Task: estimate the DD-RSH-CAM result for Sn substituting for Te in zinc-blende ZnTe.
Answer: distance from the Sn atom to its nearest neighbour, Zn (charge -1) 2.53 Å, displacement of the Sn atom from the lattice site (charge -1) 0.07 Å, distance from the Sn atom to its nearest neighbour, Zn (charge -2) 2.50 Å and displacement of the Sn atom from the lattice site (charge -2) 0.05 Å